First-principles data

PBE gives Ta₇Re₃Ni₆B₂ (tantalum rhenium nickel boride) (Amm2, #38) an energy of formation of -0.45 eV per atom.

r2SCAN predicts that KPF6 (Immm) has a density of 2.75 g/cm³, an energy above competing phases of 13 meV/atom and a cohesive energy of 4.20 eV/atom. As measured, KPF6 (phase not stated) has a density of 2.55 g/cm³ (298 K).

HSE06 predicts that CsPbBiBr6 (P21/m) has a calculated least direct gap of 3.54 eV.

r2SCAN predicts that Mn4SeS3 (P-43m) has a largest atomic moment of 4.13 μB, a magnetisation of 0.00 T and a lead of parallel spins over the best other order of -182 meV per magnetic atom.

r2SCAN predicts that TiTc₂O₆ (titanium technetium oxide) (C2/m, #12) has a volume of 10.4 Å³ per atom.

HSE06 gives Cs₂HgPdF₆ (cesium mercury palladium fluoride) (Fm-3m, #225) a volume of 18.3 Å³ per atom.

DD-r²SCANH with spin-orbit coupling predicts that PTeO₄F (P4/n, #85) has a calculated band gap of 7.56 eV.

r2SCAN gives intermetallic Lu₂Ni₁₅Zn₂ (R-3m, #166) an energy of formation of -0.22 eV per atom.

r2SCAN predicts that intermetallic LaNi₂Ga₂ (I4/mmm, #139) has a volume of 17.6 Å³ per atom.

rev-vdW-DF2 predicts that PbLuAuSe3 (P-1) has an energy of formation of -0.89 eV per atom.

r2SCAN gives V₆Ge₂C (P-3m1, #164) a density of 6.75 g/cm³, a cohesive energy of 5.22 eV/atom and a states at Fermi level of 0.676 per eV per atom.

r2SCAN predicts that Ho3AuO6 (P-1) has an energy of formation of -3.04 eV per atom.